Simulation summary

Gd3Ni3Al2Ga [Amm2] by r2SCAN (remark: doubtful: it includes the strain energy of another functional's geometry) => energy of mixing from GdNiAl and GdNiGa in the P-62m structure -2.868 meV/atom